formula  system  functional  smallest copper–oxygen internuclear separation (central atom to ligand) [Å]  maximum Cu–O distance (central atom to ligand) [Å]  internuclear separation R(Cu–N) [Å]  smallest N–Cu–O bond angle [degrees]  largest ∠N–Cu–O [degrees]  O–Cu–O interatomic angle [degrees]
gaseous Cu(acac)(py)⁻  doublet, anion of: (acetylacetonato)(pyridine)copper  ωB97X-D3(BJ)  1.932  2.283  1.895  108  163  88